First-principles data

Q: What does rev-vdW-DF2 give for the step NH3* + F* → NH2* + HF* on Rh(111) with a preadsorbed F coverage of 11.9 nm⁻² (1.01 nm² cell) (remark: this method missed its lab check on clean surfaces' barriers; the barrier may be too high, as the path starts above the reactants' lowest state; the saddle has no imaginary mode on a rigid slab)?
A: The barrier height from the separately adsorbed reactants is 1.51 eV.

Task: estimate the rev-vdW-DF2 result for the reaction HCOOH* + O* → HCOO* + OH* on Ru(0001) precovered with 5.9 O per nm² (1.02 nm² cell) (remark: this method missed its lab check on clean surfaces' barriers).
Answer: barrier height from the separately adsorbed reactants 0.31 eV, E_a of the reverse step, with the products adsorbed apart as the reference 0.64 eV and ΔE_TS relative to the clean surface (gas-phase reference for both) 0.37 eV

Task: estimate the r²SCAN+rVV10//rev-vdW-DF2 result for the reaction MoCp(CO)2(NO)* + H* → Mo(CO)2(NO)* + CpH* on Mo(111) (remark: the same calculation in rev-vdW-DF2 missed its lab check; an adsorbate's ring lies on the surface, and has nearly left its metal; the saddle is only one stage's, and another may be higher; DFT didn't follow the whole path).
Answer: barrier height from the separately adsorbed reactants 1.56 eV

Q: What does optB88-vdW//rev-vdW-DF2 give for the reaction CH2CH(CH2)O* + O* → CH2CH(CH)O* + OH* on Ir(100) (remark: the same calculation in rev-vdW-DF2 missed its lab check)?
A: The barrier height from the separately adsorbed reactants is 1.03 eV.

Q: What does r²SCAN+rVV10//rev-vdW-DF2 give for Si2H6* + I* → SiH3SiH2* + HI* on Si-terminated tetragonal MoSi2(112) at a precoverage of 5.6 I/nm² (1.24 nm² cell) (remark: the same calculation in rev-vdW-DF2 missed its lab check on clean surfaces' barriers; the surface itself rearranges; the layer rearranges into a higher form than its reference, and a lower one may exist; the search may have missed a lower arrangement of the layer)?
A: The barrier height from the separately adsorbed reactants is 1.37 eV, the E_a of the reverse step, with the products adsorbed apart as the reference is 0.97 eV and the ΔE_TS relative to the clean surface (gas-phase reference for both) is 1.29 eV.